* Ca in Im-3m: PBEsol mean density of states in a window of roughly ±0.2 eV centred on EF 1.535 states/eV per atom, average vF 2.965 10⁵ m/s, elastic stiffness coefficient c11 14.03 GPa, elastic stiffness coefficient c12 18.20 GPa, elastic stiffness coefficient c44 11.12 GPa
* CoP2Zr in P4/nmm, No. 129, ε_[001] = +3%, uniaxial: PBE mean density of states in a window of roughly ±0.2 eV centred on EF 0.597 states/eV per atom, strain energy Es 8.140 meV per atom, uniaxial stress σ (positive in tension) 6.128 GPa